r2SCAN+rVV10 run on Ni₁ on H-passivated diamond(111) (one H per top C atom) (remark: it has partly or wholly broken a bond of the surface) finished: shortest distance to an H atom at the most stable adsorption site = 1.44 Å, h_ad at the global-minimum site (zero at the clean surface's outermost atom) = 0.65 Å, q_Bader at the most stable adsorption site = 0.33 e, Hirshfeld spin moment (absolute value) of the adsorbed atom at its global-minimum adsorption site = 0.00 μ_B